At the AM05 level, NiCuAl intermetallic in Amm2 shows a theoretical E_g of 0.0 eV.